{"formula": "ordered Hf₀.₅Ti₀.₅O₂", "sg": "I4̄m2, no. 119", "case": "Nb_Ti, doped at 1 in 5, biaxially strained by -1.6% in the (001) plane", "xc": "hybrid DFT (HSE06)", "remark": "doubtful", "M_tot per cell [μB]": 0.500, "highest spin magnetic moment among all atomic sites [μB]": 0.138}
{"formula": "potassium fluorotitanate", "sg": "P3̄m1, no. 164", "case": "neutral Fᵢ, 27-atom supercell", "xc": "DFT (r2SCAN)", "M_tot per cell [μB]": 1, "highest spin magnetic moment among all atomic sites [μB]": 0.393}
{"formula": "MgZnCl4", "sg": "P-4m2", "case": "Li substituting for Mg, 1 in 4", "xc": "rev-vdW-DF2", "M_tot per cell [μB]": 0.998, "highest spin magnetic moment among all atomic sites [μB]": 0.114}
{"formula": "zinc orthotellurate", "sg": "R3, no. 146", "case": "neutral V_Te, 40-atom supercell", "xc": "DFT (r2SCAN)", "M_tot per cell [μB]": 6}
{"formula": "Ga5Al3Se8", "sg": "P3m1", "case": "Cd substituting for Al (site 2 of 3), 16.7% Cd", "xc": "r2SCAN+D3(BJ)", "remark": "doubtful", "M_tot per cell [μB]": 0.167, "highest spin magnetic moment among all atomic sites [μB]": 0.035}
{"formula": "β-silicon nitride", "case": "C_N (site 1 of 2), on 1 of 16 sublattice sites", "xc": "DFT (PBE)", "remark": "doubtful", "M_tot per cell [μB]": 1}
{"formula": "P2-NaCoO2", "sg": "P63/mmc", "case": "Pt substituting for Co, 1 in 8", "xc": "PW91", "remark": "doubtful: the moment doesn't fit the electron count, so bands are partly filled on this k-mesh", "M_tot per cell [μB]": 0.722, "highest spin magnetic moment among all atomic sites [μB]": 0.205}
{"formula": "Cd₃SSeTe", "sg": "P3m1, no. 156", "case": "neutral V_Cd (next to 3 S and 1 Te), 36-atom supercell", "xc": "DFT (r2SCAN)", "remark": "doubtful: the moment doesn't fit the electron count, so bands are partly filled on this k-mesh", "M_tot per cell [μB]": 0.667, "highest spin magnetic moment among all atomic sites [μB]": 0.088}
{"formula": "AlB₃P₄", "sg": "P4̄3m, no. 215", "case": "neutral V_B, 32-atom supercell", "xc": "PBE+D3(BJ)", "remark": "doubtful: the moment doesn't fit the electron count, so bands are partly filled on this k-mesh", "M_tot per cell [μB]": 0.778, "highest spin magnetic moment among all atomic sites [μB]": 0.117}
{"formula": "GaP", "sg": "P3m1", "case": "Ru substituting for Ga, 1 in 18", "xc": "DFT (r2SCAN)", "remark": "doubtful", "M_tot per cell [μB]": 0.250, "highest spin magnetic moment among all atomic sites [μB]": 0.100}
{"formula": "Si₂GeN₄", "sg": "P2₁/m, no. 11", "case": "O_N (site 2 of 4), on 1 of 16 sublattice sites", "xc": "DFT (r2SCAN)", "M_tot per cell [μB]": 1, "highest spin magnetic moment among all atomic sites [μB]": 0.344}
{"formula": "ordered Mg₀.₅Cd₀.₅Te", "sg": "R3m, no. 160", "case": "Ga_Cd, on 1 of 7 sublattice sites", "xc": "DFT (r2SCAN)", "remark": "doubtful: the moment doesn't fit the electron count, so bands are partly filled on this k-mesh", "M_tot per cell [μB]": 0.750, "highest spin magnetic moment among all atomic sites [μB]": 0.181}
{"formula": "AlBN₂", "sg": "Pm, no. 6", "case": "S_N (4-fold site), on 1 of 16 sublattice sites", "xc": "DFT (PBEsol)", "remark": "doubtful", "M_tot per cell [μB]": 0.347, "highest spin magnetic moment among all atomic sites [μB]": 0.010}
{"formula": "Ga₃AlP₃As", "sg": "P3m1, no. 156", "case": "neutral V_Al, 32-atom supercell", "xc": "DFT (r2SCAN)", "remark": "doubtful: the moment doesn't fit the electron count, so bands are partly filled on this k-mesh", "M_tot per cell [μB]": 1.556, "highest spin magnetic moment among all atomic sites [μB]": 0.199}
{"formula": "SiO2", "sg": "Pna21", "case": "neutral Cu interstitial, 24-atom cell", "xc": "DFT (PBEsol)", "M_tot per cell [μB]": 0.999, "highest spin magnetic moment among all atomic sites [μB]": 0.238}
{"formula": "WMo3S5Se3", "sg": "Cm", "case": "Sb substituting for Mo (site 1 of 3), 1 in 6", "xc": "PBE0", "M_tot per cell [μB]": 1, "highest spin magnetic moment among all atomic sites [μB]": 0.357}